crystal	system	theory	remark	minimum segregation energy over all sites, relative to the most stable bulk Mo site (negative if bound) [eV]
F at the Σ13 (431)[-111] symmetric tilt grain boundary in bcc Mo	0.99 solute atoms per nm²	PBEsol	the same calculation in r2SCAN missed its lab check	-2.28